Relaxed structures from a DFT study of the etch step (*O)SiF3 + H(g) → *O• + SiHF3(g) (H• breaking the last Si-O back bond, from the Si side; once the site has reacted with 1 HF) on α-quartz SiO2(0001) with 9.7 geminal silanols per nm²

They can include metastable forms, forms that only their symmetry keeps from distorting, and reference structures, such as a clean host or a free molecule. Many lattices were held, and may come from another functional. Learned potentials proposed many of the starting structures, and made any amorphous part.

A slab (3 F, 28 H, 82 O and 35 Si atoms, net moment 1 μB), relaxed in r2SCAN+rVV10 with the first 56 atoms held:
148
Lattice="12.8783 0 0 -6.4392 11.153 0 0 0 25" pbc="T T F"
O 4.898 0.035 6
H 0.004 0.703 6.009
O 0.299 1.628 6
H 8.283 2.296 6.009
O 8.578 3.221 6
H 3.683 3.89 6.009
O 3.978 4.815 6
H -0.916 5.483 6.009
O -0.621 6.408 6
H 7.363 7.076 6.009
O 7.658 8.001 6
H 2.764 8.669 6.009
O 3.058 9.595 6
H -1.836 10.263 6.009
H 6.634 0.006 6.192
H 2.035 1.599 6.192
H 10.314 3.192 6.192
H 5.714 4.786 6.192
H 1.115 6.379 6.192
H -3.484 7.972 6.192
H 4.794 9.565 6.192
O 7.541 0.274 6.441
O 2.942 1.867 6.441
O -1.658 3.46 6.441
O 6.621 5.053 6.441
O 2.022 6.647 6.441
O -2.578 8.24 6.441
O 5.701 9.833 6.441
Si 4.106 0.968 7.098
Si -0.493 2.562 7.098
Si 7.786 4.155 7.098
Si 3.187 5.748 7.098
Si -1.413 7.341 7.098
Si 6.866 8.935 7.098
Si 2.267 10.528 7.098
O 9.677 0.513 7.697
O 5.077 2.107 7.697
O 0.478 3.7 7.697
O 8.757 5.293 7.697
O 4.157 6.887 7.697
O -0.442 8.48 7.697
O -5.042 10.073 7.697
O -0.869 1.538 8.291
O 7.41 3.131 8.291
O 2.81 4.724 8.291
O -1.789 6.317 8.291
O 6.49 7.911 8.291
O 1.891 9.504 8.291
O -2.709 11.097 8.291
Si 10.744 0.739 8.89
Si 6.144 2.333 8.89
Si 1.545 3.926 8.89
Si -3.054 5.519 8.89
Si 5.225 7.113 8.89
Si 0.625 8.706 8.89
Si -3.974 10.299 8.89
O 6.627 0.911 9.48
O 2.052 2.523 9.512
O 10.297 4.104 9.494
O 5.707 5.694 9.477
O 1.088 7.29 9.502
O -3.479 8.887 9.478
O 4.799 10.468 9.46
O 10.046 1.568 10.084
O 5.477 3.162 10.102
O 0.853 4.765 10.088
O 9.141 6.384 10.094
O 4.5 7.932 10.071
O -0.069 9.537 10.089
O -4.656 11.137 10.087
Si 4.442 9.433 10.648
Si 1.739 1.47 10.702
Si 9.993 3.06 10.691
Si 5.432 4.663 10.69
Si 0.828 6.252 10.715
Si -3.74 7.882 10.717
Si -0.13 11.032 10.681
O 2.958 9.702 11.223
O 4.834 0.101 11.299
O 0.256 1.695 11.299
O 8.528 3.279 11.328
O 3.968 4.848 11.345
O -0.596 6.461 11.445
O 7.732 8.217 11.445
O -1.766 3.269 11.839
O 6.563 4.925 11.814
O 1.984 6.476 11.826
O -2.573 8.104 11.809
O 5.509 9.61 11.833
O 7.392 0.095 11.864
O 2.825 1.65 11.898
Si 2.312 10.58 12.416
Si 4.152 0.952 12.487
Si -0.451 2.582 12.452
Si 7.857 4.217 12.467
Si 3.273 5.767 12.478
Si -1.334 7.392 12.548
Si 6.862 9.059 12.516
O 9.789 0.555 12.912
O 5.198 2.042 13.045
O 0.61 3.679 12.968
O 8.955 5.277 12.979
O 4.338 6.845 13.006
O -5.196 10.381 13.03
O -0.299 8.496 13.123
H -5.802 11.033 13.418
O -0.823 1.628 13.71
O 7.392 3.351 13.745
O 2.001 9.645 13.696
O -2.622 11.132 13.742
O 2.82 4.877 13.756
O -1.836 6.569 13.838
O 6.484 8.139 13.781
Si 10.744 0.793 14.209
Si 1.538 4.031 14.245
Si 6.184 2.425 14.278
Si -2.995 5.528 14.299
Si 5.275 7.199 14.287
Si 0.78 8.781 14.299
F -3.675 8.843 14.567
O -2.077 4.267 14.78
O 4.964 10.631 14.836
O 6.047 5.942 14.95
O 1.481 7.478 14.948
Si -3.422 10.358 14.869
O 6.985 1.208 14.973
O 2.238 2.738 14.956
H 10.383 3.443 15.108
H 1.038 6.621 15.136
H 4.542 9.789 15.096
H 6.661 0.306 15.184
H -0.335 4.741 15.203
H 5.634 5.087 15.18
H 8.945 1.59 15.273
O 9.91 1.732 15.257
H 4.339 3.126 15.345
O 5.291 3.316 15.327
O 0.63 4.922 15.268
H 3.389 7.798 15.32
O 4.336 8.031 15.337
H 1.701 2.08 15.411
H 8.012 6.151 15.352
O 0.113 9.762 15.426
O 8.963 6.042 15.513
F -4.667 11.123 15.468
H -0.712 9.538 15.871
F -2.448 10.299 16.132
H 3.583 1.843 17.268

A slab (3 F, 28 H, 82 O and 35 Si atoms, net moment 1 μB), relaxed in r2SCAN+rVV10 with the first 56 atoms held:
148
Lattice="12.8783 0 0 -6.4392 11.153 0 0 0 25" pbc="T T F"
O 4.898 0.035 6
H 0.004 0.703 6.009
O 0.299 1.628 6
H 8.283 2.296 6.009
O 8.578 3.221 6
H 3.683 3.89 6.009
O 3.978 4.815 6
H -0.916 5.483 6.009
O -0.621 6.408 6
H 7.363 7.076 6.009
O 7.658 8.001 6
H 2.764 8.669 6.009
O 3.058 9.595 6
H -1.836 10.263 6.009
H 6.634 0.006 6.192
H 2.035 1.599 6.192
H 10.314 3.192 6.192
H 5.714 4.786 6.192
H 1.115 6.379 6.192
H -3.484 7.972 6.192
H 4.794 9.565 6.192
O 7.541 0.274 6.441
O 2.942 1.867 6.441
O -1.658 3.46 6.441
O 6.621 5.053 6.441
O 2.022 6.647 6.441
O -2.578 8.24 6.441
O 5.701 9.833 6.441
Si 4.106 0.968 7.098
Si -0.493 2.562 7.098
Si 7.786 4.155 7.098
Si 3.187 5.748 7.098
Si -1.413 7.341 7.098
Si 6.866 8.935 7.098
Si 2.267 10.528 7.098
O 9.677 0.513 7.697
O 5.077 2.107 7.697
O 0.478 3.7 7.697
O 8.757 5.293 7.697
O 4.157 6.887 7.697
O -0.442 8.48 7.697
O -5.042 10.073 7.697
O -0.869 1.538 8.291
O 7.41 3.131 8.291
O 2.81 4.724 8.291
O -1.789 6.317 8.291
O 6.49 7.911 8.291
O 1.891 9.504 8.291
O -2.709 11.097 8.291
Si 10.744 0.739 8.89
Si 6.144 2.333 8.89
Si 1.545 3.926 8.89
Si -3.054 5.519 8.89
Si 5.225 7.113 8.89
Si 0.625 8.706 8.89
Si -3.974 10.299 8.89
O 6.63 0.911 9.475
O 2.039 2.517 9.512
O 10.295 4.101 9.489
O 5.702 5.692 9.482
O 1.088 7.288 9.502
O -3.481 8.882 9.465
O 4.79 10.47 9.469
O 10.05 1.569 10.088
O 5.478 3.159 10.109
O 0.861 4.763 10.091
O 9.144 6.373 10.096
O 4.524 7.942 10.085
O -0.056 9.538 10.094
O -4.663 11.13 10.089
Si 1.726 1.465 10.703
Si 10 3.063 10.693
Si 5.43 4.662 10.696
Si 0.828 6.25 10.713
Si -3.742 7.875 10.7
Si 4.482 9.442 10.678
Si -0.113 11.034 10.68
O 4.842 0.094 11.285
O 0.254 1.695 11.321
O 8.537 3.277 11.339
O 3.014 9.693 11.308
O 3.971 4.85 11.364
O -0.609 6.437 11.425
O 7.717 8.175 11.411
O 7.424 0.114 11.847
O -1.757 3.287 11.835
O 6.558 4.909 11.827
O 1.981 6.483 11.827
O -2.573 8.112 11.786
O 5.591 9.653 11.824
O 2.832 1.646 11.881
Si 2.335 10.616 12.449
Si 4.112 0.884 12.485
Si -0.442 2.607 12.461
Si 7.848 4.194 12.481
Si 3.281 5.794 12.482
Si -1.329 7.399 12.512
Si 6.931 9.068 12.508
O 9.813 0.591 12.944
O 0.626 3.719 12.941
O 8.927 5.257 13.022
O 4.355 6.876 12.991
O -0.246 8.48 13.033
O -4.982 10.288 12.991
O 5.163 1.895 13.174
O 7.362 3.295 13.733
O -0.83 1.731 13.766
O 2.826 4.928 13.779
O -1.85 6.617 13.821
O 6.508 8.184 13.792
O 1.957 9.744 13.76
O -2.71 11.077 13.776
H -5.196 10.665 13.855
Si 10.766 0.85 14.242
Si 1.52 4.094 14.235
Si 6.167 2.405 14.344
Si -3.018 5.599 14.315
Si 5.287 7.245 14.274
Si 0.732 8.828 14.274
O -2.115 4.355 14.86
O 6.055 5.984 14.941
O 4.995 10.694 14.878
O 2.179 2.801 14.981
O 1.462 7.568 14.974
O 6.952 1.233 15.132
H 4.566 9.85 15.114
H 1.601 2.067 15.219
H 10.357 3.512 15.152
H -0.358 4.815 15.194
O 0.605 5.013 15.224
H 5.634 5.133 15.169
H 1.027 6.703 15.151
H 6.616 0.319 15.256
H 8.951 1.6 15.329
O 9.908 1.776 15.286
H 4.304 3.212 15.274
O 5.261 3.361 15.32
H 7.979 6.233 15.333
H 3.388 7.859 15.289
O 4.339 8.076 15.314
O -0.119 9.753 15.331
O 8.941 6.24 15.47
H -1.042 9.498 15.467
F 1.692 0.082 15.772
F -2.873 9.485 16.088
H 4.073 0.793 16.274
Si -3.374 10.923 16.505
F -3.716 10.861 18.036

A slab (3 F, 28 H, 82 O and 35 Si atoms, net moment 1 μB), relaxed in r2SCAN+rVV10 with the first 56 atoms held:
148
Lattice="12.8783 0 0 -6.4392 11.153 0 0 0 25" pbc="T T F"
O 4.898 0.035 6
H 0.004 0.703 6.009
O 0.299 1.628 6
H 8.283 2.296 6.009
O 8.578 3.221 6
H 3.683 3.89 6.009
O 3.978 4.815 6
H -0.916 5.483 6.009
O -0.621 6.408 6
H 7.363 7.076 6.009
O 7.658 8.001 6
H 2.764 8.669 6.009
O 3.058 9.595 6
H -1.836 10.263 6.009
H 6.634 0.006 6.192
H 2.035 1.599 6.192
H 10.314 3.192 6.192
H 5.714 4.786 6.192
H 1.115 6.379 6.192
H -3.484 7.972 6.192
H 4.794 9.565 6.192
O 7.541 0.274 6.441
O 2.942 1.867 6.441
O -1.658 3.46 6.441
O 6.621 5.053 6.441
O 2.022 6.647 6.441
O -2.578 8.24 6.441
O 5.701 9.833 6.441
Si 4.106 0.968 7.098
Si -0.493 2.562 7.098
Si 7.786 4.155 7.098
Si 3.187 5.748 7.098
Si -1.413 7.341 7.098
Si 6.866 8.935 7.098
Si 2.267 10.528 7.098
O 9.677 0.513 7.697
O 5.077 2.107 7.697
O 0.478 3.7 7.697
O 8.757 5.293 7.697
O 4.157 6.887 7.697
O -0.442 8.48 7.697
O -5.042 10.073 7.697
O -0.869 1.538 8.291
O 7.41 3.131 8.291
O 2.81 4.724 8.291
O -1.789 6.317 8.291
O 6.49 7.911 8.291
O 1.891 9.504 8.291
O -2.709 11.097 8.291
Si 10.744 0.739 8.89
Si 6.144 2.333 8.89
Si 1.545 3.926 8.89
Si -3.054 5.519 8.89
Si 5.225 7.113 8.89
Si 0.625 8.706 8.89
Si -3.974 10.299 8.89
O 6.626 0.911 9.481
O 2.052 2.523 9.512
O 10.297 4.106 9.499
O 5.706 5.694 9.48
O 1.088 7.289 9.504
O -3.478 8.888 9.481
O 4.798 10.469 9.462
O 10.049 1.57 10.086
O 5.478 3.163 10.103
O 0.855 4.764 10.09
O 9.141 6.385 10.094
O 4.5 7.932 10.071
O -0.068 9.537 10.089
O -4.656 11.137 10.087
Si 4.441 9.432 10.649
Si 1.741 1.471 10.702
Si 9.997 3.061 10.697
Si 5.434 4.663 10.694
Si 0.83 6.252 10.717
Si -3.739 7.882 10.718
Si -0.128 11.031 10.682
O 2.958 9.699 11.226
O 4.835 0.096 11.3
O 0.259 1.694 11.302
O 8.534 3.278 11.341
O 3.972 4.846 11.352
O -0.594 6.458 11.449
O 7.733 8.22 11.446
O -1.76 3.27 11.843
O 6.568 4.925 11.815
O 1.985 6.473 11.828
O -2.572 8.1 11.813
O 5.508 9.61 11.836
O 7.395 0.096 11.864
O 2.828 1.652 11.896
Si 2.313 10.58 12.419
Si 4.154 0.953 12.485
Si -0.446 2.58 12.457
Si 7.858 4.218 12.475
Si 3.275 5.767 12.483
Si -1.332 7.391 12.55
Si 6.861 9.059 12.517
O 9.793 0.551 12.915
O 5.205 2.041 13.041
O 0.62 3.669 12.978
O 8.955 5.277 12.993
O 4.339 6.847 13.009
O -5.201 10.383 13.033
O -0.297 8.496 13.123
H -5.811 11.04 13.405
O -0.82 1.624 13.714
O 1.999 9.647 13.701
O -2.628 11.14 13.742
O 7.389 3.355 13.754
O 2.822 4.882 13.764
O -1.831 6.568 13.841
O 6.485 8.134 13.78
Si 10.745 0.792 14.213
Si 6.183 2.424 14.282
Si 1.543 4.033 14.255
Si -2.989 5.529 14.307
Si 5.276 7.198 14.292
Si 0.779 8.781 14.301
F -3.683 8.853 14.573
O -2.071 4.267 14.786
O 4.967 10.633 14.847
O 1.482 7.478 14.947
Si -3.431 10.369 14.869
O 6.992 1.209 14.973
O 2.252 2.753 14.976
O 6.043 5.938 14.954
H 10.39 3.441 15.11
H 1.037 6.622 15.135
H 4.545 9.79 15.105
H 6.664 0.314 15.201
H -0.339 4.739 15.198
H 5.629 5.085 15.187
H 8.941 1.599 15.259
O 9.908 1.735 15.254
H 4.32 3.133 15.304
O 5.276 3.3 15.328
O 0.626 4.923 15.27
H 3.384 7.8 15.317
O 4.332 8.031 15.338
H 1.716 2.077 15.405
H 8.027 6.163 15.372
O 0.11 9.756 15.431
O 8.978 6.047 15.528
F -4.673 11.143 15.464
H -0.722 9.532 15.865
F -2.457 10.314 16.131
H 6.995 8.443 16.587

A slab (3 F, 28 H, 82 O and 35 Si atoms, net moment 1 μB), relaxed in r2SCAN+rVV10 with the first 56 atoms held:
148
Lattice="12.8783 0 0 -6.4392 11.153 0 0 0 25" pbc="T T F"
O 4.898 0.035 6
H 0.004 0.703 6.009
O 0.299 1.628 6
H 8.283 2.296 6.009
O 8.578 3.221 6
H 3.683 3.89 6.009
O 3.978 4.815 6
H -0.916 5.483 6.009
O -0.621 6.408 6
H 7.363 7.076 6.009
O 7.658 8.001 6
H 2.764 8.669 6.009
O 3.058 9.595 6
H -1.836 10.263 6.009
H 6.634 0.006 6.192
H 2.035 1.599 6.192
H 10.314 3.192 6.192
H 5.714 4.786 6.192
H 1.115 6.379 6.192
H -3.484 7.972 6.192
H 4.794 9.565 6.192
O 7.541 0.274 6.441
O 2.942 1.867 6.441
O -1.658 3.46 6.441
O 6.621 5.053 6.441
O 2.022 6.647 6.441
O -2.578 8.24 6.441
O 5.701 9.833 6.441
Si 4.106 0.968 7.098
Si -0.493 2.562 7.098
Si 7.786 4.155 7.098
Si 3.187 5.748 7.098
Si -1.413 7.341 7.098
Si 6.866 8.935 7.098
Si 2.267 10.528 7.098
O 9.677 0.513 7.697
O 5.077 2.107 7.697
O 0.478 3.7 7.697
O 8.757 5.293 7.697
O 4.157 6.887 7.697
O -0.442 8.48 7.697
O -5.042 10.073 7.697
O -0.869 1.538 8.291
O 7.41 3.131 8.291
O 2.81 4.724 8.291
O -1.789 6.317 8.291
O 6.49 7.911 8.291
O 1.891 9.504 8.291
O -2.709 11.097 8.291
Si 10.744 0.739 8.89
Si 6.144 2.333 8.89
Si 1.545 3.926 8.89
Si -3.054 5.519 8.89
Si 5.225 7.113 8.89
Si 0.625 8.706 8.89
Si -3.974 10.299 8.89
O 6.636 0.911 9.467
O 2.051 2.517 9.496
O 10.3 4.1 9.486
O 5.703 5.691 9.477
O 1.085 7.288 9.5
O -3.513 8.88 9.491
O 4.798 10.471 9.468
O 10.051 1.571 10.087
O 5.473 3.163 10.101
O 0.856 4.762 10.092
O 9.14 6.356 10.095
O 4.516 7.939 10.078
O -0.066 9.543 10.088
O -4.627 11.134 10.121
Si 1.742 1.492 10.7
Si 10.014 3.064 10.696
Si 5.437 4.664 10.696
Si 0.817 6.253 10.715
Si -3.782 7.846 10.71
Si 4.476 9.437 10.67
Si -0.099 11.04 10.68
O 4.874 0.137 11.317
O 0.271 1.678 11.325
O 3.003 9.686 11.282
O 8.559 3.286 11.359
O 3.977 4.859 11.36
O -0.618 6.474 11.425
O 7.645 8.076 11.383
O 7.44 0.115 11.839
O -1.727 3.28 11.822
O 6.576 4.918 11.813
O 1.973 6.477 11.826
O -2.626 8.103 11.812
O 5.578 9.634 11.825
O 2.843 1.658 11.883
H -4.46 10.527 12.256
Si 2.335 10.594 12.443
Si 4.211 1.04 12.475
Si -0.435 2.579 12.476
Si 7.878 4.239 12.479
Si 3.276 5.791 12.48
Si -1.351 7.42 12.524
Si 6.897 8.996 12.501
O 9.815 0.558 12.946
O 5.235 2.167 12.99
O 0.65 3.673 12.957
O 8.962 5.32 12.979
O 4.337 6.882 12.997
O -0.292 8.526 13.048
O -4.96 10.16 12.992
O 3.865 0.106 13.749
O 1.953 9.689 13.727
O -0.847 1.703 13.764
O 7.42 3.401 13.784
O 2.824 4.922 13.773
O -1.824 6.616 13.837
O 6.479 8.169 13.812
Si 1.546 4.057 14.246
Si 10.748 0.837 14.255
Si 6.184 2.49 14.275
Si -2.997 5.59 14.303
Si 5.256 7.231 14.296
Si 0.726 8.801 14.279
O -2.096 4.328 14.806
O 6.942 1.225 14.937
O 2.257 2.789 14.985
O 6.023 5.97 14.954
O 1.411 7.508 14.962
O 4.923 10.695 14.953
H 10.364 3.49 15.104
H 0.987 6.63 15.102
F -3.234 9.104 15.058
Si -3.227 10.668 15.07
H 6.538 0.388 15.233
H -0.355 4.757 15.175
O 0.609 4.952 15.239
H 5.605 5.122 15.198
H 4.499 9.842 15.155
H 8.921 1.643 15.271
O 9.88 1.808 15.255
H 1.714 2.063 15.318
H 4.317 3.161 15.326
O 5.27 3.348 15.326
H 8.001 6.221 15.341
H 3.353 7.822 15.303
O 4.3 8.05 15.338
F 1.799 0.095 15.449
O -0.034 9.741 15.388
O 8.958 6.157 15.492
H -0.498 9.327 16.121
F -2.314 11.107 16.286
H -4.197 8.77 17.523

A slab (3 F, 28 H, 82 O and 35 Si atoms, net moment 1 μB), relaxed in r2SCAN+rVV10 with the first 56 atoms held:
148
Lattice="12.8783 0 0 -6.4392 11.153 0 0 0 25" pbc="T T F"
O 4.898 0.035 6
H 0.004 0.703 6.009
O 0.299 1.628 6
H 8.283 2.296 6.009
O 8.578 3.221 6
H 3.683 3.89 6.009
O 3.978 4.815 6
H -0.916 5.483 6.009
O -0.621 6.408 6
H 7.363 7.076 6.009
O 7.658 8.001 6
H 2.764 8.669 6.009
O 3.058 9.595 6
H -1.836 10.263 6.009
H 6.634 0.006 6.192
H 2.035 1.599 6.192
H 10.314 3.192 6.192
H 5.714 4.786 6.192
H 1.115 6.379 6.192
H -3.484 7.972 6.192
H 4.794 9.565 6.192
O 7.541 0.274 6.441
O 2.942 1.867 6.441
O -1.658 3.46 6.441
O 6.621 5.053 6.441
O 2.022 6.647 6.441
O -2.578 8.24 6.441
O 5.701 9.833 6.441
Si 4.106 0.968 7.098
Si -0.493 2.562 7.098
Si 7.786 4.155 7.098
Si 3.187 5.748 7.098
Si -1.413 7.341 7.098
Si 6.866 8.935 7.098
Si 2.267 10.528 7.098
O 9.677 0.513 7.697
O 5.077 2.107 7.697
O 0.478 3.7 7.697
O 8.757 5.293 7.697
O 4.157 6.887 7.697
O -0.442 8.48 7.697
O -5.042 10.073 7.697
O -0.869 1.538 8.291
O 7.41 3.131 8.291
O 2.81 4.724 8.291
O -1.789 6.317 8.291
O 6.49 7.911 8.291
O 1.891 9.504 8.291
O -2.709 11.097 8.291
Si 10.744 0.739 8.89
Si 6.144 2.333 8.89
Si 1.545 3.926 8.89
Si -3.054 5.519 8.89
Si 5.225 7.113 8.89
Si 0.625 8.706 8.89
Si -3.974 10.299 8.89
O 6.627 0.911 9.479
O 2.051 2.523 9.513
O 10.298 4.106 9.499
O 5.706 5.694 9.478
O 1.087 7.289 9.503
O -3.48 8.888 9.48
O 4.798 10.468 9.461
O 10.049 1.569 10.086
O 5.479 3.163 10.103
O 0.854 4.764 10.091
O 9.141 6.385 10.094
O 4.501 7.932 10.072
O -0.067 9.536 10.09
O -4.654 11.137 10.088
Si 4.442 9.432 10.649
Si 1.742 1.47 10.703
Si 9.998 3.06 10.697
Si 5.435 4.663 10.692
Si 0.83 6.252 10.717
Si -3.738 7.882 10.719
Si -0.128 11.031 10.681
O 2.96 9.7 11.227
O 4.835 0.097 11.298
O 0.26 1.692 11.303
O 8.535 3.278 11.34
O 3.973 4.845 11.352
O -0.592 6.458 11.452
O 7.736 8.219 11.45
O -1.759 3.268 11.843
O 6.569 4.928 11.812
O 1.987 6.475 11.825
O -2.569 8.102 11.809
O 5.511 9.612 11.834
O 7.395 0.096 11.863
O 2.829 1.652 11.897
Si 2.313 10.581 12.419
Si 4.155 0.951 12.485
Si -0.446 2.578 12.458
Si 7.859 4.221 12.473
Si 3.275 5.768 12.481
Si 6.862 9.059 12.518
Si -1.331 7.393 12.551
O 9.793 0.553 12.913
O 5.206 2.037 13.044
O 0.621 3.666 12.98
O 8.956 5.281 12.987
O 4.339 6.848 13.006
O -5.201 10.383 13.038
O -0.297 8.499 13.125
H -5.813 11.039 13.411
O -0.82 1.621 13.714
O 2 9.649 13.701
O -2.627 11.134 13.738
O 7.388 3.361 13.753
O 2.821 4.885 13.762
O -1.833 6.573 13.843
O 6.481 8.138 13.782
Si 10.742 0.793 14.214
Si 6.184 2.428 14.282
Si 1.544 4.033 14.255
Si -2.989 5.529 14.304
Si 5.272 7.201 14.291
Si 0.778 8.787 14.303
F -3.69 8.841 14.549
O -2.071 4.267 14.78
O 1.482 7.484 14.95
Si -3.436 10.355 14.856
O 4.957 10.633 14.851
O 6.998 1.217 14.976
O 2.259 2.755 14.977
O 6.04 5.942 14.954
H 10.389 3.441 15.107
H 1.039 6.627 15.138
H 4.534 9.79 15.104
H 6.671 0.32 15.2
H -0.336 4.742 15.201
H 5.626 5.088 15.189
H 8.939 1.603 15.259
O 9.906 1.74 15.252
H 4.32 3.135 15.303
O 5.275 3.305 15.326
O 0.629 4.925 15.269
H 3.379 7.802 15.311
O 4.327 8.032 15.336
H 1.726 2.077 15.408
H 8.024 6.158 15.365
O 0.11 9.765 15.43
O 8.973 6.038 15.525
F -4.67 11.134 15.462
H -0.728 9.55 15.857
F -2.463 10.283 16.119
H 7.081 8.404 16.607

A slab (27 H, 82 O and 34 Si atoms, net moment 1 μB), relaxed in r2SCAN+rVV10 with the first 56 atoms held:
143
Lattice="12.8783 0 0 -6.4392 11.153 0 0 0 25" pbc="T T F"
O 4.898 0.035 6
H 0.004 0.703 6.009
O 0.299 1.628 6
H 8.283 2.296 6.009
O 8.578 3.221 6
H 3.683 3.89 6.009
O 3.978 4.815 6
H -0.916 5.483 6.009
O -0.621 6.408 6
H 7.363 7.076 6.009
O 7.658 8.001 6
H 2.764 8.669 6.009
O 3.058 9.595 6
H -1.836 10.263 6.009
H 6.634 0.006 6.192
H 2.035 1.599 6.192
H 10.314 3.192 6.192
H 5.714 4.786 6.192
H 1.115 6.379 6.192
H -3.484 7.972 6.192
H 4.794 9.565 6.192
O 7.541 0.274 6.441
O 2.942 1.867 6.441
O -1.658 3.46 6.441
O 6.621 5.053 6.441
O 2.022 6.647 6.441
O -2.578 8.24 6.441
O 5.701 9.833 6.441
Si 4.106 0.968 7.098
Si -0.493 2.562 7.098
Si 7.786 4.155 7.098
Si 3.187 5.748 7.098
Si -1.413 7.341 7.098
Si 6.866 8.935 7.098
Si 2.267 10.528 7.098
O 9.677 0.513 7.697
O 5.077 2.107 7.697
O 0.478 3.7 7.697
O 8.757 5.293 7.697
O 4.157 6.887 7.697
O -0.442 8.48 7.697
O -5.042 10.073 7.697
O -0.869 1.538 8.291
O 7.41 3.131 8.291
O 2.81 4.724 8.291
O -1.789 6.317 8.291
O 6.49 7.911 8.291
O 1.891 9.504 8.291
O -2.709 11.097 8.291
Si 10.744 0.739 8.89
Si 6.144 2.333 8.89
Si 1.545 3.926 8.89
Si -3.054 5.519 8.89
Si 5.225 7.113 8.89
Si 0.625 8.706 8.89
Si -3.974 10.299 8.89
O 6.653 0.916 9.469
O 2.046 2.532 9.545
O 10.292 4.103 9.497
O 5.696 5.689 9.479
O 1.092 7.291 9.499
O -3.499 8.876 9.466
O 4.791 10.468 9.464
O 10.052 1.568 10.092
O 5.475 3.16 10.108
O 0.85 4.769 10.084
O 9.132 6.368 10.093
O 4.52 7.939 10.084
O -0.052 9.543 10.092
O -4.652 11.141 10.084
Si 1.738 1.462 10.73
Si 10.006 3.062 10.701
Si 5.43 4.663 10.696
Si 0.814 6.252 10.704
Si -3.792 7.869 10.695
Si 4.476 9.44 10.67
Si -0.094 11.042 10.673
O 4.874 0.118 11.285
O 0.26 1.69 11.334
O 2.998 9.689 11.28
O 8.547 3.275 11.362
O 3.975 4.863 11.375
O -0.634 6.454 11.395
O 7.665 8.148 11.402
O -1.748 3.282 11.838
O 6.567 4.92 11.816
O 1.956 6.483 11.832
O -2.63 8.116 11.794
O 5.552 9.655 11.839
O 7.433 0.113 11.854
O 2.84 1.622 11.92
Si 2.337 10.595 12.44
Si 4.17 0.922 12.494
Si -0.441 2.589 12.477
Si 7.861 4.225 12.48
Si 3.267 5.804 12.481
Si -1.36 7.411 12.477
Si 6.91 9.087 12.504
O 9.811 0.544 12.977
O 0.626 3.704 12.958
O 8.948 5.291 13
O 4.318 6.905 13
O -0.281 8.52 12.962
O -5.129 10.371 12.958
O 5.208 2.017 13.074
H -4.259 10.344 13.391
O 1.939 9.672 13.723
O -2.678 11.06 13.712
O -0.857 1.735 13.782
O 7.371 3.375 13.767
O 2.804 4.962 13.789
O -1.835 6.646 13.811
O 6.504 8.174 13.779
Si 1.507 4.113 14.247
Si 0.64 8.874 14.237
H -1.979 10.563 14.165
Si 10.731 0.885 14.282
Si 6.143 2.486 14.305
Si -3.016 5.641 14.305
Si 5.274 7.263 14.268
O -2.126 4.407 14.882
O 2.195 2.848 15.017
O 6.008 5.994 14.953
O 6.948 1.292 15.068
H 10.343 3.544 15.124
O 4.861 10.789 15.088
O 9.857 1.911 15.221
H -0.391 4.827 15.179
O 0.57 5.05 15.205
H 5.573 5.152 15.185
H 0.803 6.741 15.193
O 1.149 7.669 15.168
O -0.233 9.928 15.186
H 4.525 9.877 15.168
H 8.904 1.729 15.283
H 1.651 2.093 15.265
H 4.253 3.196 15.282
O 5.209 3.371 15.315
H 7.972 6.29 15.31
O 4.35 8.128 15.312
O 8.935 6.316 15.434
H 3.41 7.899 15.36
H 6.537 0.532 15.509
